Computed values

Task: estimate the HSEsol result for As substituting for Ni (11-fold site) in Ni2Ge (P63/mmc) (1 in 24).
Answer: electronic density of states near the Fermi level (within about 0.4 eV) 0.306 states/eV per atom

Task: estimate the DFT-r2SCAN result for a neutral Se-on-Sn antisite defect (site 1 of 3) in Sn₅TeSe₅ (#2) (33-atom host supercell).
Answer: electronic density of states near the Fermi level (within about 0.4 eV) 0.376 states/eV per atom

Q: What does DFT (LDA) give for ordered Pt₄Zn₀.₅Cd₂.₅Al (#38)?
A: The electronic density of states near the Fermi level (within about 0.4 eV) is 0.256 states/eV per atom.

Q: What does N12 give for Ga₄CoRh₂La (#166)?
A: The electronic density of states near the Fermi level (within about 0.4 eV) is 0.510 states/eV per atom.